Simulation summary

When Co (P6₃/mmc) (shear plane (112̄0), shear direction [0001], remaining stresses zero) is calculated with PBEsol (remark: not checked against measurements; approximate; only a few wavevectors were tested), the elastic-instability-limited theoretical strength (true stress) is 10.2 GPa and the engineering shear strain at which the crystal first becomes unstable is 10.9 %.